We ran r2SCAN+U on NaCa3CeV3O13 in P1 and found that its surface oxygen vacancy formation energy is 2.60 eV.
When K₂Ba(VO)₂(P₂O₇)₂ in Cm is calculated with r2SCAN+U, the surface oxygen vacancy formation energy is 3.55 eV.
When MgFe₅V₆O₂₄ in P1̄ (element: O, u: Fe 1.5) is calculated with r2SCAN+U with 1.5 eV on Fe, the surface oxygen vacancy formation energy is 0.31 eV.
We ran r2SCAN+U on pyrochlore Lu₂V₂O₇ in Fd3̄m (element: O) and found that its surface oxygen vacancy formation energy is 2.14 eV.
We ran r2SCAN+U on V2O5 in P21/c (element: O) and found that its surface oxygen vacancy formation energy is 1.62 eV.
We ran r2SCAN on Sr2Bi3FeO12 in C2/m (element: O, face: (0 0 1)) and found that its surface oxygen vacancy formation energy is 0.22 eV.
When Sr₄AgO₆ in C2/c (element: O) is calculated with r2SCAN, the surface oxygen vacancy formation energy is 0.79 eV.
We ran r2SCAN on double perovskite Ba₂MgUO₆ (element: O) and found that its surface oxygen vacancy formation energy is 3.08 eV.
When LiBa₆CaLa₆NiW₆O₃₆ in P1 (element: O) is calculated with r2SCAN+U+rVV10, the surface oxygen vacancy formation energy is 2.49 eV.
We ran r2SCAN+U on NaLa₂FeO₆ in P2₁/c (element: O) and found that its surface oxygen vacancy formation energy is 0.19 eV.
We ran r2SCAN on Bi₂Te₃O₁₂ in C2/c (element: O) and found that its surface oxygen vacancy formation energy is -0.01 eV.
When La₂W₂O₉ in P1̄ is calculated with r2SCAN, the surface oxygen vacancy formation energy is 5.05 eV.